First-principles data

Q: What does r2SCAN meta-GGA give for CuBiF4 in Cmmm (at 8 GPa) (remark: doubtful)?
A: The density of states within about 0.2 eV of the Fermi level is 0.371 states/eV per atom.